First-principles data

dissociation of adsorbed cyclo[C(CH(CH$_3$)$_2$)CH(O)CHC(CH$_3$)CHCH] into cyclo[C(CH(CH$_3$)$_2$)CH(O)CHC(CH$_2$)CHCH]* and H* on Ru(0001) was studied in optB88-vdW//rev-vdW-DF2 (remark: not checked against measurements), where its energy of reaction with all species adsorbed separately equals -0.58 eV.
Within rev-vdW-DF2, Mo(CO)(NO)* → Mo(CO)* + NO* on Mo(321) (remark: this method puts whole depositions too far uphill) is found to have an energy of reaction with all species adsorbed separately of 0.38 eV.
The reaction GeH4 → GeH3* + H* (with the H going to the surface's O, opening one of the surface's Si-O bonds) on dehydrated amorphous SiO$_2$ with 1.4 free OH groups per nm² and strained, exposed Si atoms (1.45 nm² cell) was studied in ωB97M-V//r²SCAN+rVV10 (remark: not checked against measurements; one patch of a glass that a learned potential made; the slab has a lower form), where its reaction energy from the separated reactants to the adsorbed products equals -1.08 eV.
Within rev-vdW-DF2, the reaction Ir(cod)(Cp)* → Ir(cyclo[CCH2CH2CHCHCH2CH2CH])(Cp)* + H* on Ir(211) (cod: 1,5-cyclooctadiene) (remark: this method puts whole depositions too far uphill) is found to have an energy of reaction with all species adsorbed separately of -3.20 eV.
Within optB88-vdW//rev-vdW-DF2, the dissociation of adsorbed SiHN(CH$_3$)$_2$ into adsorbed N(CH$_3$)$_2$ and SiH on Si-terminated ZrSi$_2$(021) (lattice parameters c < a < b) (remark: not checked against measurements) is found to have an energy of reaction with all species adsorbed separately of -0.79 eV.
The etch step *Zr + *OH + HCl(g) → *Zr-Cl + H2O(g) (HCl turning OH into H2O) on hydroxylated monoclinic ZrO2(-111), with 2.3 terminal OH, 2.3 bridging OH and 2.3 H2O per nm² (1.33 nm² cell) was studied in rev-vdW-DF2//r²SCAN+rVV10 (remark: not checked against measurements), where its E$_{rxn}$ (non-interacting products minus non-interacting reactants) equals -0.37 eV, its energy of the separated products relative to the separated reactants for the best site found equals -0.44 eV, its energy of reaction from infinitely separated reactants to surface-bound products prior to desorption equals -1.42 eV and its desorption energy of the gas-phase product equals 1.05 eV.
the reaction SiFN(CH3)2* → N(CH3)2* + SiF* on Co/Si-terminated CoSi(100) was studied in rev-vdW-DF2 (remark: not checked against measurements), where its energy of reaction with all species adsorbed separately equals 0.34 eV.